Simulation summary

formula & symmetry & case & functional & energy of formation [eV] \\
\hline
Gd12Al12O35 & P1, No. 1 & neutral Gd vacancy, Gd-rich & r²SCAN & 3.39 \\
lakargiite (calcium zirconate) & - & neutral O vacancy, O-rich & r²SCAN & 7.15 \\